Formula & Symmetry & Theory & Remark & Heat of formation [eV/atom] \\
\hline
Mg2Y2Cu2As3P & Cm & DFT (r2SCAN) & - & -1.00 \\
In4AlPSb4 & R3m & PBEsol+D3(BJ) & doubtful: it includes the strain energy of another functional's geometry & 0.02 \\
Li5GaO4 & P2/m & TPSS & - & -1.90 \\
tetragonal intermetallic RuIn3 & P42/mnm, no. 136 & DFT (PBEsol) & - & -0.15 \\
monoclinic zirconium platinum sulfide (ZrPtS4) & Cm, no. 8 & r2SCAN+D3(BJ) & - & -0.91 \\
trigonal Lu3As2S & P-3m1, no. 164 & revTPSS & doubtful: the cell may not be fully relaxed & -1.76 \\
LiNbO3-type ZnGeO3 & R3c & r2SCAN+D3(BJ)-ATM & - & -1.72 \\
AuAsS & Pnma & DFT (PBEsol) & - & 0.05 \\